PBE0 predicts that Cd₂P₂O₇ (space group C2/m) has a calculated band gap of 5.66 eV.